formula  space group  functional  result
Bi3 In1 S6 (11-20)  R3m, no. 160  r2SCAN+rVV10  surface energy σ 0.61 J/m^2
B1 Hf3 N2 (010)  Immm, no. 71  the study of adsorption in HSE06 (starting from r2SCAN's structures)  energy of hydrogen adsorption with the Heyd–Scuseria–Ernzerhof (HSE06) functional -0.54 eV; energy of nitrogen adsorption with the Heyd–Scuseria–Ernzerhof (HSE06) functional -1.09 eV; E_ads(H) − E_ads(N) (HSE06) 0.56 eV
Cs1 O6 Sb1 Te1  Imma, no. 74  DFT-HSE06  computed smallest valence-to-conduction band separation at the same k-point 3.12 eV
Ca3 Ni4 O32 S8 Sr1  C2, no. 5  r2SCAN+U  V/N 12.3 A^3/atom
Ca2Pt3Si5  Ibam  DFT-r2SCAN  V/N 17.2 A^3/atom
hexagonal LiZnSb  P63mc, no. 186  DFT-HSE06  computed smallest valence-to-conduction band separation at the same k-point 1.06 eV; computed band gap including spin-orbit coupling 0.81 eV
Ta5W3  P4/mmm  r2SCAN+rVV10  shear elastic modulus 68 GPa; elastic modulus 187 GPa
Hf2 N3 Sc2 (31-1)  C2/m, no. 12  DFT-r2SCAN  work function φ 2.78 eV